compound & system & theory & remark & energy required for removal at the least strongly held site found, any ligands being taken from the surface [eV] \\
\hline
Cl adsorbed on clean NiAl(110), coverage 13.0 nm⁻² & removal of one surface atom as NiCl2(g), 0.92 nm² cell & rev-vdW-DF2//r²SCAN+rVV10 & not checked against measurements; a rebuilt layer, which a real surface needn't reach; an upper bound; r2SCAN+rVV10's magnetism here may be an artefact & 3.59 \\
H-adsorbed Mo(110) (θ = 28.6 H/nm², initially adsorbate-free surface) & removal of one surface atom as MoH2(g), 0.84 nm² cell & r²SCAN+rVV10 & not checked against measurements; a rebuilt layer, which a real surface needn't reach; an upper bound & 5.71 \\
H-adsorbed Al(110) (θ = 26.7 H/nm², initially adsorbate-free surface) & removal of one surface atom as AlH3(g), 0.90 nm² cell & RPBE//r²SCAN+rVV10 & not checked against measurements; a rebuilt layer, which a real surface needn't reach; an upper bound & 1.41 \\
siloxane-bridged α-quartz SiO$_2$(0001) with 7.0 HF/nm² adsorbed on the bare surface & removal of one surface atom as H2O(g), 1.44 nm² cell & rev-vdW-DF2//r²SCAN+rVV10 & not checked against measurements; a rebuilt layer, which a real surface needn't reach; an upper bound & 0.16 \\
initially unmodified, bare monoclinic HfO$_2$($\bar{1}$11) in which 3.1 O per square nanometre have each given way to 2 Cl & removal of one surface atom as HfCl4(g), 1.31 nm² cell & rev-vdW-DF2//r²SCAN+rVV10 & not checked against measurements; an upper bound & 5.12 \\
H adsorbed on clean InP(110), coverage 4.1 nm⁻² & removal of one surface atom as InH(g), 1.47 nm² cell & rev-vdW-DF2//r²SCAN+rVV10 & not checked against measurements; an upper bound & 3.43 \\
Si(110) with a full top-site H termination (one H per top Si atom) after adsorbing 4.8 H per nm² & removal of one surface atom as SiH2(g), 1.25 nm² cell & r²SCAN+rVV10 & not checked against measurements; a rebuilt layer, which a real surface needn't reach; an upper bound & 2.84 \\
Si0.5Ge0.5(100)-(2×1), with one Cl on each dimer atom, after replacing 4.9 Cl per nm² by F & removal of one surface atom as GeF4(g), 1.23 nm² cell & HSE06//r²SCAN+rVV10 & not checked against measurements; a rebuilt layer, which a real surface needn't reach; an upper bound; one random arrangement of the alloy & 5.97 \\
clean Pd(111) & removal of one surface atom as Pd(g), 0.79 nm² cell & rev-vdW-DF2//r²SCAN+rVV10 & not checked against measurements; an upper bound; its electronic state is in doubt; r2SCAN+rVV10's magnetism here may be an artefact & 4.99 \\
H-adsorbed Cu(111) (θ = 4.6 H/nm², initially adsorbate-free surface) & removal of one surface atom as CuH(g), 0.66 nm² cell & RPBE//r²SCAN+rVV10 & not checked against measurements; an upper bound & 3.13 \\
otherwise bare In$_2$O$_3$(111) slab in the bixbyite structure carrying 1.7 adsorbed HBr per nm² & removal of one surface atom as H2O(g), 1.78 nm² cell & r²SCAN+rVV10 & not checked against measurements; an upper bound & 2.75 \\
MoS$_2$ nanosheet one layer thick, carrying 5.7 F adatoms per square nanometre & removal of one surface atom as SF4(g), 1.40 nm² cell & HSE06//r²SCAN+rVV10 & not checked against measurements; a rebuilt layer, which a real surface needn't reach; an upper bound & 0.92 \\
a-InGaZnO$_4$ with surface OH (rearranged structure) after OH → Br exchange at 1.7 sites/nm² & removal of one surface atom as ZnBr2(g), 1.16 nm² cell & r²SCAN+rVV10 & not checked against measurements; an upper bound; one patch of a glass that a learned potential made & 4.68 \\
initially bare rutile TiO2(110), after replacing 5.2 O per nm² by 2 Cl each & removal of one surface atom as TiCl4(g), 1.15 nm² cell & HSE06//r²SCAN+rVV10 & not checked against measurements; a rebuilt layer, which a real surface needn't reach; an upper bound; sensitive to the slab's thickness & 1.47 \\
initially unmodified, bare monoclinic ZrO$_2$($\bar{1}$11) in which 5.3 O per square nanometre have each given way to 2 Br & removal of one surface atom as ZrBr4(g), 1.33 nm² cell & rev-vdW-DF2//r²SCAN+rVV10 & not checked against measurements; a rebuilt layer, which a real surface needn't reach; an upper bound & 2.93 \\
initially bare RuAl(110), after adsorbing 8.0 Br per nm² & removal of one surface atom as Ru(g), 1.00 nm² cell & RPBE//r²SCAN+rVV10 & not checked against measurements; an upper bound; r2SCAN+rVV10's magnetism here may be an artefact & 6.05 \\
rearranged configuration of a-Al$_2$O$_3$ with surface OH after HF adsorption at 1.8 molecules/nm² & removal of one surface atom as H2O(g), 1.11 nm² cell & HSE06//r²SCAN+rVV10 & not checked against measurements; a rebuilt layer, which a real surface needn't reach; an upper bound; one patch of a glass that a learned potential made & 0.55 \\
HF/hydroxylated Y$_2$O$_3$(111) (bixbyite, 2.1 HF per nm² adsorbed on a surface with 3.1 bridging OH per nm²) & removal of one surface atom as H2O(g), 1.94 nm² cell & RPBE//r²SCAN+rVV10 & not checked against measurements; an upper bound & 0.79 \\
Cl-adsorbed Ni(111) (θ = 4.8 Cl/nm², initially adsorbate-free surface) & removal of one surface atom as Ni(g), 0.62 nm² cell & RPBE//r²SCAN+rVV10 & not checked against measurements; an upper bound; its electronic state is in doubt & 4.78 \\
F-adsorbed W(110) (θ = 7.1 F/nm², initially adsorbate-free surface) & removal of one surface atom as WF6(g), 0.85 nm² cell & RPBE//r²SCAN+rVV10 & not checked against measurements; an upper bound & 4.53 \\
initially pristine wurtzite-phase ZnO (10$\bar{1}$0) after 1 O → 2 Cl exchange at 4.5 O per nm² & removal of one surface atom as ZnCl2(g), 1.34 nm² cell & r²SCAN+rVV10 & not checked against measurements; a rebuilt layer, which a real surface needn't reach; an upper bound & 2.61 \\
O-precovered Ru(0001) (θ_O = 0.25 ML, hcp hollows, 2×2) with F adsorbed at 23.8 atoms/nm² & removal of one surface atom as RuF3(g), 1.01 nm² cell & RPBE//r²SCAN+rVV10 & not checked against measurements; a rebuilt layer, which a real surface needn't reach; an upper bound & 2.30 \\
rearranged form of bare C54-TiSi2(001) & removal of one surface atom as Ti(g), 1.57 nm² cell & r²SCAN+rVV10 & not checked against measurements; an upper bound & 6.74 \\
surface-fluorinated MgO(111) with an initial bridging F density of 13.1 nm⁻² and 2 additional F in place of each of 2.2 O per nm² & removal of one surface atom as MgF2(g), 0.92 nm² cell & RPBE//r²SCAN+rVV10 & not checked against measurements; a rebuilt layer, which a real surface needn't reach; an upper bound & 3.03 \\